r2SCAN predicts that Li2La8Si6O25 (P3) has a magnetization M of 0.00 μ_B/atom.
r2SCAN gives NiFeHfTi2Mo17S39 (P1) (remark: the magnetic order is undecided) a magnetization M of 0.08 μ_B/atom.
r2SCAN gives Tb5Mg24 (I-43m, No. 217) (remark: 4f moments left out) a magnetization M of 0.00 μ_B/atom.
HSE06+D3 predicts that GeAsSe (Pnna, No. 52) has a magnetization M of 0.00 μ_B/atom.
HSE06 predicts that Ba4AgCu3S4F4 (P4/nmm, No. 129) has a magnetization M of 0.00 μ_B/atom.
HSE06 predicts that ordered BSe0.5S0.5 (R3m, No. 160) has a magnetization M of 0.00 μ_B/atom.
r2SCAN predicts that La2LuGa4AlO12 (I41/acd) has a magnetization M of 0.00 μ_B/atom.
r2SCAN gives MgZnZrSiN4 (Pc, No. 7) a magnetization M of 0.00 μ_B/atom.
r²SCAN+rVV10 predicts that GeAs2O7 (P2_1, No. 4) has a magnetization M of 0.00 μ_B/atom.
PBEsol gives Hf7Nb2N9 (Fm-3m, No. 225) a magnetization M of 0.00 μ_B/atom.
r2SCAN gives ZrInB (P-3m1, No. 164) a magnetization M of 0.00 μ_B/atom.
r2SCAN gives Zn2Ge3O8 (Cc, No. 9) a magnetization M of 0.00 μ_B/atom.